Σ3 (110) twist grain boundary in fcc Au; RPBE (remark: the same calculation in r2SCAN missed its lab check); grain boundary energy 0.238 J/m²